Simulation summary

| crystal | system | method | remark | result |
|---|---|---|---|---|
| bare molybdenum(110) | reaction [C4H9S]* + ZnEt2 → Et* + [C4H9S]ZnEt (ZnEt2 = diethylzinc) at a full inhibitor layer of butanethiol (bound by BuSH → C4H9S* + ½ H2; 5.9 per nm²), 1.54 nm² cell | rev-vdW-DF2//r²SCAN+rVV10 | not checked against measurements; from a constrained structure, not a true saddle; the products lie above the transition state; the top may be a constrained point on the way into the layer | saddle-point energy relative to the isolated reactants 2.21 eV |
| bare copper(100) | reaction [C6H6N]* + MoCl5 → Cl* + [C6H6N]MoCl4* at a full inhibitor layer of aniline (bound by aniline → C6H6N* + ½ H2; 3.9 per nm²), 1.01 nm² cell, gas at 10 Pa | transition-state theory on rev-vdW-DF2//r²SCAN+rVV10 | not checked against measurements; from a constrained structure, not a true saddle; the adsorbed precursor is ionized, so this holds only at about one per cell; the top may be a constrained point on the way into the layer; with estimated vibrations | log10 of the net turnover frequency in s⁻¹ at 250 °C, neglecting competing reactions -9.5; log10 of the net turnover frequency in s⁻¹ at 400 °C, neglecting competing reactions -7.4; log10 of the net turnover frequency in s⁻¹ at 550 °C, neglecting competing reactions -6.1 |
| native oxide of molybdenum, modeled as amorphous MoO3 with 4.1 OH per nm² | full inhibitor layer of bis(dimethylamino)dimethylsilane (bound by SiMe2(NMe2)2 + H* → SiC4H12N* + C2H7N), 1.46 nm² cell, 2.0 molecules per nm² | r²SCAN+rVV10 | this method missed its lab check on layers' densities and losses; one patch of a glass that a learned potential made; this layer may not form | mean energy of reaction per molecule -1.16 eV |
| non-crystalline SiO2 with 4.1 surface OH groups per square nanometer | MoO2Cl2 adsorbed on a full inhibitor layer of octylphosphonic acid (bound by OctPO3H2 + OH* → PC8H18O3* + H2O; 4.1 per nm²), less one molecule per cell,, 1.45 nm² cell | ωB97M-V//r²SCAN+rVV10 | not checked against measurements; one patch of a glass that a learned potential made; the reference layer relaxed to a lower form; the slab has a lower form | molecular adsorption energy, E(surface + molecule) − E(surface) − E(molecule) -0.44 eV |
| pristine TiN(100) | reaction RuCpEt(CO)2 → Ru(C5H5)(CO)2* + Et* (RuCpEt(CO)2 = dicarbonyl(cyclopentadienyl)(ethyl)ruthenium) at a full inhibitor layer of butanethiol (bound by BuSH → C4H9S* + ½ H2; 5.6 per nm²), less one molecule per cell,, 1.78 nm² cell | r²SCAN+rVV10 | not checked against measurements; from a constrained structure, not a true saddle; the inhibitors move aside, over an unknown barrier; the reference layer relaxed to a lower form | saddle-point energy relative to the isolated reactants 3.40 eV; shift of the transition-state energy by the inhibitor, inhibited less uninhibited surface, each at its best site 3.73 eV |
| amorphous HfO2 with 6.7 OH per nm² | reaction C6H5FN* + H* → FC6H4NH2 at a full inhibitor layer of FC6H4NH2 (bound by FC6H4NH2 + OH* → C6H5NF* + H2O; 3.3 per nm²), 1.19 nm² cell | transition-state theory on ωB97M-V//r²SCAN+rVV10 | r2SCAN+rVV10 missed its lab check on layers' densities and losses; one patch of a glass that a learned potential made; with estimated vibrations | log10 of the net turnover frequency in s⁻¹ at 150 °C, neglecting competing reactions -1.9; log10 of the net turnover frequency in s⁻¹ at 250 °C, neglecting competing reactions 1.4; log10 of the net turnover frequency in s⁻¹ at 350 °C, neglecting competing reactions 3.4; log10 of the net turnover frequency in s⁻¹ at 450 °C, neglecting competing reactions 4.8 |
| bare ruthenium(0001) | reaction [C6H17N2Si]* + Ru(acac)2(CO)2 → [C6H17N2Si]Ru(acac)2(CO)* + CO (Ru(acac)2(CO)2 = bis(acetylacetonato)dicarbonylruthenium) at a full inhibitor layer of bis(dimethylamino)dimethylsilane (bound by SiMe2(NMe2)2 → SiC6H17N2* + ½ H2; 1.9 per nm²), 1.57 nm² cell | rev-vdW-DF2//r²SCAN+rVV10 | not checked against measurements; from a constrained structure, not a true saddle | saddle-point energy relative to the isolated reactants 1.51 eV; surface reaction barrier starting from the adsorbed state 2.13 eV |
| bare TaN(100), cubic phase, distorted | tricarbonyl(2,3-dimethylbutadiene)ruthenium adsorbed, 1.54 nm² cell | r²SCAN+rVV10 | not checked against measurements; a structure isn't fully relaxed; includes a rearrangement of the surface; its electronic state is in doubt; the adsorbed molecule has a nearly broken bond; the ideal slab's distortion is peculiar to this cell | molecular adsorption energy, E(surface + molecule) − E(surface) − E(molecule) -3.55 eV |
| 4H-SiC(0001) with 1 ML of OH (one atop each surface Si) | reaction O-H* + Hf(MeCp)2Me(OMe) → O-Hf(MeCp)2(OMe)* + CH4 (Hf(MeCp)2Me(OMe) = methoxo(methyl)bis(methylcyclopentadienyl)hafnium), 0.98 nm² cell | r²SCAN+rVV10 | not checked against measurements; on the hexagonally stacked one of this polytype's two terraces | reaction energy before product desorption, relative to the separated reactants -1.21 eV; overall energy change of reaction from isolated reactants to isolated products -1.02 eV; net reaction energy with reactants and products at infinite separation and the surface annealed -1.56 eV; energy required to desorb the gaseous product 0.19 eV |
| bare rhodium(111) | reaction C4H9S* → C4H9* + S* at a full inhibitor layer of butanethiol (bound by BuSH → C4H9S* + ½ H2; 7.0 per nm²), 0.99 nm² cell | optB88-vdW//r²SCAN+rVV10 | r2SCAN+rVV10 missed its lab check on layers' densities and losses; its electronic state is in doubt; r2SCAN+rVV10's magnetism here may be an artefact; the products may lie far above their lowest places | heat of reaction at the DFT energy level (ΔE), to adsorbed products 1.30 eV |
| (0001)-oriented wurtzite ZnO with a hydroxyl-terminated surface carrying 5.6 bridged OH groups/nm² | reaction O-[C3H9Si]* + HfCl4 → O-HfCl3* + [C3H9Si]Cl at a full inhibitor layer of (dimethylamino)trimethylsilane (bound by SiMe3(NMe2) + H* → SiC3H9* + C2H7N; 2.8 per nm²), less one molecule per cell,, 1.44 nm² cell | ωB97M-V//r²SCAN+rVV10 | not checked against measurements; other bonds change too; the polar slab has an unscreened field | reaction energy before product desorption, relative to the separated reactants -1.71 eV; overall energy change of reaction from isolated reactants to isolated products -1.52 eV |
| bare W(110) | reaction AlCl3 → AlCl2* + Cl* at a full inhibitor layer of butanethiol (bound by BuSH → C4H9S* + ½ H2; 6.1 per nm²), less one molecule per cell,, 1.48 nm² cell | rev-vdW-DF2//r²SCAN+rVV10 | not checked against measurements; the inhibitors move aside, over an unknown barrier; the reference layer relaxed to a lower form; the top may be a constrained point on the way into the layer | saddle-point energy relative to the isolated reactants 0.48 eV |
| H-terminated Si0.5Ge0.5(100)-(2×1) (one H per dimer atom) | reaction MoCl5 → MoCl4* + Cl* (opening one of the surface's Si-Ge bonds), 1.22 nm² cell, gas at 10 Pa | transition-state theory on HSE06-D3(BJ)//r²SCAN+rVV10 | r2SCAN+rVV10 missed its lab check on sticking probabilities; a higher saddle may lie on the way; its electronic state is in doubt; one random arrangement of the alloy; other bonds change too; with estimated vibrations | decadic logarithm of the rate coefficient in s⁻¹ for reaction out of the adsorbed state at 250 °C 5.4 |
| amorphous WO3 with 4.1 OH per nm² (a model of tungsten's native oxide), carrying the product of O-H* + Mo(NtBu)2(NMe2)2 → O-Mo(NtBu)2(NMe2)* + HNMe2 | H2 adsorbed, 1.46 nm² cell, gas at 10 Pa | transition-state theory on optB88-vdW//r²SCAN+rVV10 | not checked against measurements; one patch of a glass that a learned potential made; the precursor's own reaction is doubtful | lg θeq for molecular adsorption at 250 °C, with no reactions considered -7.5 |
| amorphous Ta2O5 with 4.7 OH per nm², carrying the product of Ru(PhEt)(Et-chd) → RuC8H12* + C8H10* (and then C8H10 leaves to the gas) | reaction Ru(Et-chd)* + H2 → RuH(Et-chd·H)*, 1.27 nm² cell, gas at 10 Pa | transition-state theory on HSE06-D3(BJ)//r²SCAN+rVV10 | not checked against measurements; a barrierless path may exist; a lower path may exist; includes a rearrangement of the surface; one patch of a glass that a learned potential made; the precursor's own reaction is doubtful; the slab has a lower form; with estimated vibrations | decadic logarithm of the rate coefficient in s⁻¹ for reaction out of the adsorbed state at 250 °C 5.3 |
| hydroxylated hexagonal La2O3(0001), with 10.0 OH per nm² | reaction Ru(tmm)(CO)3 → RuC7H6O3* (in which the surface's O-H bond parts; Ru(tmm)(CO)3 = tricarbonyl(trimethylenemethane)ruthenium), 1.20 nm² cell | optB88-vdW//r²SCAN+rVV10 | r2SCAN+rVV10 missed its lab check on barriers; the slab has a lower form; the surface has many forms, and lower ones may exist | saddle-point energy relative to the isolated reactants -0.22 eV |
| bare C54 TiSi2(001) surface | reaction MoCl5 → MoCl4* + Cl* at a full inhibitor layer of bis(dimethylamino)dimethylsilane (bound by SiMe2(NMe2)2 → SiC4H12N* + C2H6N*; 1.3 per nm²), less one molecule per cell,, 1.57 nm² cell | r²SCAN+rVV10 | not checked against measurements; its electronic state is in doubt; the slab has a lower form | saddle-point energy relative to the isolated reactants -7.72 eV; surface reaction barrier starting from the adsorbed state 0.10 eV; shift of the transition-state energy by the inhibitor, inhibited less uninhibited surface, each at its best site -0.47 eV |
| non-crystalline InGaZnO4 with 6.9 surface OH groups per square nanometer | reaction O-H* + Hf(MeCp)2Me(OMe) → O-Hf(MeCp)2Me* + MeOH (Hf(MeCp)2Me(OMe) = methoxo(methyl)bis(methylcyclopentadienyl)hafnium), 1.16 nm² cell | rev-vdW-DF2//r²SCAN+rVV10 | r2SCAN+rVV10 missed its lab check on barriers; one patch of a glass that a learned potential made; the slab has a lower form | surface reaction barrier starting from the adsorbed state 0.54 eV; saddle-point energy relative to the isolated reactants -0.82 eV |
| wurtzite CoO(0001) with 5.7 bridging OH per nm² (a model of cobalt's native oxide) | reaction Ru(tmm)(CO)3 → C7H5O3Ru* + H* (by C-H scission, and then H2O leaves to the gas; Ru(tmm)(CO)3 = tricarbonyl(trimethylenemethane)ruthenium) at a full inhibitor layer of (dimethylamino)trimethylsilane (bound by SiMe3(NMe2) + H* → SiC3H9* + C2H7N; 2.8 per nm²), 1.40 nm² cell | optB88-vdW//r²SCAN+rVV10 | not checked against measurements; this method nearly closes the oxide's gap | reaction energy before product desorption, relative to the separated reactants 2.24 eV; overall energy change of reaction from isolated reactants to isolated products 3.43 eV |
| rutile SnO2(110), hydroxylated (terminal OH: 4.7 nm⁻², bridging OH: 4.7 nm⁻²) | MoO2Cl2 adsorbed on a full inhibitor layer of (dimethylamino)trimethylsilane (bound by SiMe3(NMe2) + H* → SiC3H9* + C2H7N; 2.3 per nm²), 1.29 nm² cell | HSE06-D3(BJ)//r²SCAN+rVV10 | not checked against measurements; sensitive to the slab's thickness | molecular adsorption energy, E(surface + molecule) − E(surface) − E(molecule) -0.47 eV |
| bare cobalt(0001) | reaction C5H14NSi* → CH3* + C4H11NSi* at a full inhibitor layer of (dimethylamino)trimethylsilane (bound by SiMe3(NMe2) → SiC5H14N* + ½ H2; 2.0 per nm²), 1.47 nm² cell | transition-state theory on rev-vdW-DF2//r²SCAN+rVV10 | r2SCAN+rVV10 missed its lab check on layers' densities and losses; faster ways of decomposing weren't searched; the product can fall back, so it assumes a further step that takes 1 s; the products may lie far above their lowest places; with estimated vibrations | log10 of the net turnover frequency in s⁻¹ at 150 °C, neglecting competing reactions -1.5; log10 of the net turnover frequency in s⁻¹ at 250 °C, neglecting competing reactions -1.4; log10 of the net turnover frequency in s⁻¹ at 350 °C, neglecting competing reactions -1.3; log10 of the net turnover frequency in s⁻¹ at 450 °C, neglecting competing reactions -1.3 |
| β-Si3N4(0001) with 6.0 OH and 6.0 NH per nm², carrying the product of Mo(cht)(CO)3 → Mo(cht)(CO)2* + CO | reaction Mo(cht)(CO)2* + H2 → MoH(CO)2(cht·H)*, 1.50 nm² cell, gas at 10 Pa | transition-state theory on optB88-vdW//r²SCAN+rVV10 | not checked against measurements; an approximate top, which may be no true saddle; the precursor's own reaction is doubtful; the slab has a lower form; with estimated vibrations | decadic logarithm of the rate coefficient in s⁻¹ for reaction out of the adsorbed state at 250 °C -2.3 |
| bare β-Mo2N(001) | tetrakis(dimethylamido)hafnium adsorbed, 1.44 nm² cell | r²SCAN+rVV10 | r2SCAN+rVV10's magnetism here may be an artefact; the slab has a lower form | Δμ per cell on adsorption (positive for positive end outward) 0.69 e Å; ΔΦ -0.87 eV; zero-point energy correction to the adsorption energy 0.09 eV; entropy of adsorption in the harmonic approximation at 250 °C and 1 bar -302 J/(mol K) |
| bare platinum(111) | reaction [C5H4N]* + Ru(tmm)(CO)3 → [C5H4N]Ru(tmm)(CO)2* + CO (Ru(tmm)(CO)3 = tricarbonyl(trimethylenemethane)ruthenium) at a full inhibitor layer of pyridine (bound by pyridine → C5H4N* + ½ H2; 4.2 per nm²), 1.67 nm² cell | rev-vdW-DF2//r²SCAN+rVV10 | not checked against measurements; a structure isn't fully relaxed; other bonds change too; the top may be a constrained point on the way into the layer | saddle-point energy relative to the isolated reactants 2.55 eV |
| H-passivated Ge(100)-2×1 with each dimer atom bonded to one H | reaction Ge-H* + B2H6 → Ge-B2H5* + H2, 1.28 nm² cell | optB88-vdW//r²SCAN+rVV10 | not checked against measurements; other bonds change too | reaction energy before product desorption, relative to the separated reactants -0.22 eV; overall energy change of reaction from isolated reactants to isolated products -0.15 eV; energy required to desorb the gaseous product 0.07 eV |
| non-crystalline Al2O3 with 7.2 surface OH groups per square nanometer | reaction Mo(CO)6 → Mo(CO)5* + CO at a full inhibitor layer of trimethoxy(phenyl)silane (bound by SiPh(OMe)3 + H* → SiC8H11O2* + CH4O; 1.8 per nm²), 1.11 nm² cell, gas at 10 Pa | transition-state theory on ωB97M-V//r²SCAN+rVV10 | not checked against measurements; one patch of a glass that a learned potential made; the slab has a lower form; with estimated vibrations | decadic logarithm of the rate coefficient in s⁻¹ for reaction out of the adsorbed state at 250 °C -4.6 |
| hydroxylated m-ZrO2(-111) surface (4.5 bridging OH/nm²) | reaction Zr(NMe2)4 → Zr(NMe2)4* (between the inhibitors; Zr(NMe2)4 = tetrakis(dimethylamido)zirconium) at a full inhibitor layer of butanethiol (bound by BuSH + OH* → C4H9S* + H2O; 3.0 per nm²), less one molecule per cell,, 1.33 nm² cell | HSE06-D3(BJ)//r²SCAN+rVV10 | not checked against measurements; a lower path may exist; the top may be a constrained point on the way into the layer | saddle-point energy relative to the isolated reactants -1.11 eV; surface reaction barrier starting from the adsorbed state 0.58 eV |
| Cl-passivated Si(100)-2×1 with each dimer atom bonded to one Cl | Si3H8 adsorbed, 1.18 nm² cell, gas at 10 Pa | transition-state theory on optB88-vdW//r²SCAN+rVV10 | not checked against measurements | lg θeq for molecular adsorption at 250 °C, with no reactions considered -8.3 |